- 4H-SiC [P63mc, hexagonal], Ca_Si center, 4H polytype, charge 0, spin 1, on the quasi-cubic site of Si, about Cs symmetry, nucleus: Si with 4 C at 1.85 to 1.88 Å, 1.85 Å from the atom with the most spin, mean of 2 alike: r2SCAN on HSE06 geometries (remark: the isotropic part lacks core polarization) ²⁹Si isotropic hf coupling (A_xx + A_yy + A_zz)/3 12.7 MHz, ²⁹Si anisotropic HFCC A_aniso (A∥ = A_iso + 2A_aniso) -0.19 MHz